{"formula": "RbMgIrCl6", "sg": "P312", "case": "(11-20) surface, film thickness 6.3 Å", "xc": "HSE", "mean NN distance [Å]": 2.391, "separation of the film's two opposite outermost atomic planes [Å]": 5.905, "shortest interatomic distance [Å]": 2.245}
{"formula": "In4AsPSb2", "sg": "I-4", "xc": "GAM", "calculated band gap [eV]": 0.00}
{"formula": "SbAs5S3Se6", "sg": "Cm", "xc": "r²SCAN+D3(BJ)", "average nearest-neighbor distance around Sb (CN = 6) [Å]": 2.791, "average nearest-neighbor distance around As (CN = 6) [Å]": 2.674}
{"formula": "KTlCl2", "sg": "Fm-3m", "case": "(1 1 0) surface, film thickness 10.6 Å", "xc": "TASK", "ionisation energy [eV]": 6.03}
{"formula": "Sr2CaZn3Sn4", "sg": "P-4m2", "case": "neutral Zn antisite on the Sn site (ZnSn) (site 2 of 3), 30 atoms per supercell", "xc": "r²SCAN+rVV10", "average DOS within approximately ±0.4 eV of the Fermi level [states/eV per atom]": 0.290}
{"formula": "ZrTi2Ir2RhIn3", "sg": "Amm2", "xc": "rMS-RPBEl", "remark": "doubtful: it includes the strain energy of another functional's geometry", "E_mix (ref. Zr3Ir2RhIn3 and Ti3Ir2RhIn3, both P-62m) [meV per atom]": 12.52}
{"formula": "Au2In3", "sg": "P63/mmc", "case": "(0001) surface, film thickness 19.9 Å", "xc": "PET-OMAD-S (machine-learned potential)", "surface energy γ [J m-2]": 0.64}
{"formula": "Ra2ZnTeO6", "sg": "Fm-3m", "xc": "HSE", "calculated largest eigenvalue gap in the neighborhood of the Fermi level [eV]": 2.212, "calculated E_gap (HOMO-LUMO) [eV]": 2.212}
{"formula": "Pb2HgF6", "sg": "Immm", "case": "(1 1 0) surface, film thickness 10.0 Å", "xc": "HSE", "ionisation energy [eV]": 7.74}
{"formula": "B2 rhodium aluminide", "case": "Pb substitutional on Rh (PbRh), 1 out of 16", "xc": "GGA-PBEsol", "average DOS within approximately ±0.4 eV of the Fermi level [states/eV per atom]": 0.407}
{"formula": "open-framework elemental silicon (Si24)", "case": "vanadium substitutional (site 2 of 3), 1 out of 36", "xc": "r²SCAN", "substitution energy [eV]": 2.57}
{"formula": "cubic palladium diselenide", "xc": "GGA-PBEsol", "formation energy per atom [eV atom⁻¹]": -0.30}
{"formula": "Sc2Pt7RhIn6", "sg": "Pm", "xc": "r²SCAN", "ρ [g/cc]": 13.30, "mean NN distance [Å]": 2.764, "average nearest-neighbor distance around Rh (CN = 8) [Å]": 2.845, "average nearest-neighbor distance around Pt (CN = 8) [Å]": 2.837}
{"formula": "TiAuAl", "sg": "I4mm", "xc": "GGA-PBEsol", "formation energy per atom [eV atom⁻¹]": -0.47}
{"formula": "RbK2NbO4", "sg": "I-42m", "case": "(1 0 0) surface, film thickness 11.8 Å", "xc": "GGA-PBEsol", "electron affinity χ [eV]": 1.88}
{"formula": "Rh4Ni", "sg": "Immm", "xc": "r²SCAN+SOC", "average DOS within approximately ±0.2 eV of the Fermi level [states/eV per atom]": 1.422}